First-principles data

Ba3MgGe2 (Ibam), conduction electrons by r2SCAN + spin-orbit coupling (remark: The undoped crystal's own electrons and holes change the coefficient by 10 μV/K or more up to 10¹⁹ per cm³ at 600 K and up to 10²⁰ at 900 K, and the second set's often at heavier doping and lower temperature too. Those values hang on the gap, and on giving electrons and holes the same relaxation time. r2SCAN usually makes a gap too narrow. HSE06 gives these bands a gap of 0.46 eV) -> Seebeck coefficient at 300 K (doping 1e+18 per cm³) -363 μV/K, Seebeck coefficient at 300 K (doping 1e+19 per cm³) -181 μV/K, Seebeck coefficient at 300 K (doping 1e+20 per cm³) -63 μV/K, Seebeck coefficient at 300 K (doping 1e+21 per cm³) -56 μV/K
HfOSe (P2_13), holes in the valence band by r2SCAN + spin-orbit coupling -> Seebeck coefficient at 900 K (doping 1e+18 per cm³) 674 μV/K, Seebeck coefficient at 900 K (doping 1e+19 per cm³) 476 μV/K, Seebeck coefficient at 900 K (doping 1e+20 per cm³) 282 μV/K, Seebeck coefficient at 900 K (doping 1e+21 per cm³) 117 μV/K
MnF4 (P21/c), at 300 K by r2SCAN+U+rVV10 -> lattice thermal conductivity (a) 1.0 W/(m K), lattice thermal conductivity (b) 2.2 W/(m K), lattice thermal conductivity (c) 3.4 W/(m K)
ZnFeGaO4 (Imma), for T = 300 K by r2SCAN+U -> lattice thermal conductivity (a) 20 W/(m K), lattice thermal conductivity (b) 20 W/(m K), lattice thermal conductivity (c) 21 W/(m K)
cubic Laves phase EuIr2 by GGA-PBEsol -> plasma energy (carriers by spin, majority) 2.2 eV, states at Fermi level (carriers by spin, majority) 1.45 per eV per atom, electron phonon coupling lambda (carriers by spin, majority) 0.71, transport electron phonon coupling (carriers by spin, majority) 0.76, plasma energy (carriers by spin, minority) 2.5 eV, states at Fermi level (carriers by spin, minority) 0.23 per eV per atom
SrCaMgSbP (Cmc21) by r2SCAN + spin-orbit coupling (remark: The undoped crystal's own electrons and holes change the coefficient by 10 μV/K or more up to 10¹⁸ per cm³ at 900 K, and the second set's often at heavier doping and lower temperature too. Those values hang on the gap, and on giving electrons and holes the same relaxation time. r2SCAN usually makes a gap too narrow. HSE06 gives these bands a gap of 1.39 eV) -> undoped Seebeck coefficient (600 K) -310 μV/K, undoped Seebeck coefficient (900 K) -217 μV/K
C8H10FeO4 (P-1) by r2SCAN+rVV10 -> vibrational free energy (50 K) 212 meV/atom, vibrational free energy (100 K) 211 meV/atom, vibrational free energy (200 K) 206 meV/atom, vibrational free energy (298 K) 198 meV/atom, vibrational free energy (600 K) 155 meV/atom, vibrational free energy (1000 K) 63 meV/atom
Ca4Ti3O10 (Pbca), Ca 2p photoelectron line, reference: calcium, in space group 225 by r2SCAN meta-GGA -> binding energy from the valence band top 343.79 eV, binding energy shift -2.41 eV, initial state part of the shift -4.75 eV, screening part of the shift 2.34 eV
CsPrZnTe3 (Cmcm), for T = 300 K by r2SCAN+rVV10 -> lattice thermal conductivity within one 100 nm grain (a) 1.2 W/(m K), lattice thermal conductivity within one 100 nm grain (b) 0.32 W/(m K), lattice thermal conductivity within one 100 nm grain (c) 0.74 W/(m K)
SrAg2F8 (I422), conduction electrons by r2SCAN + spin-orbit coupling -> Seebeck coefficient at 900 K (doping 1e+18 per cm³) -829 μV/K, Seebeck coefficient at 900 K (doping 1e+19 per cm³) -630 μV/K, Seebeck coefficient at 900 K (doping 1e+20 per cm³) -432 μV/K, Seebeck coefficient at 900 K (doping 1e+21 per cm³) -233 μV/K
sodium indate (R-3m) by r2SCAN meta-GGA -> mean on site force constant (Na) 60 N/m, mean on site force constant (In) 268 N/m, mean on site force constant (O) 156 N/m
HoIrGe2 (Immm), for T = 300 K by r2SCAN meta-GGA -> frequency below which heat is carried (50%) 45 cm-1, frequency below which heat is carried (90%) 105 cm-1
Cu2GaAlS4 (I-42m), conduction electrons by r2SCAN + spin-orbit coupling -> highest power factor over relaxation time (with a coefficient of at least 100 microvolt per K, 300 K) 2.0 ×10¹⁰ W/(m K² s), highest power factor over relaxation time (with a coefficient of at least 100 microvolt per K, 600 K) 9.0 ×10¹⁰ W/(m K² s), highest power factor over relaxation time (with a coefficient of at least 100 microvolt per K, 900 K) 31 ×10¹⁰ W/(m K² s)
BaMgTe2O7 (Ama2), conduction electrons by r2SCAN + spin-orbit coupling -> highest power factor over relaxation time (300 K) 9.2 ×10¹⁰ W/(m K² s), highest power factor over relaxation time (600 K) 18 ×10¹⁰ W/(m K² s), highest power factor over relaxation time (900 K) 24 ×10¹⁰ W/(m K² s)
CdZnO2 (P-4m2) by r2SCAN meta-GGA -> rms displacement along one axis at 0 K (Cd) 0.042 Å, rms displacement along one axis at 0 K (Zn) 0.045 Å, rms displacement along one axis at 0 K (O) 0.057 Å
Mn2HfTe4 (C2/m), at 600 K by r2SCAN+rVV10 -> lattice thermal conductivity 0.78 W/(m K), isotopically pure lattice thermal conductivity 0.78 W/(m K), lattice thermal conductivity in 100 nm grains 0.69 W/(m K), lattice thermal diffusivity 0.51 mm²/s, isochoric heat capacity 1.53 MJ/(m³ K), heat capacity weighted anharmonic linewidth percent of frequency 6.6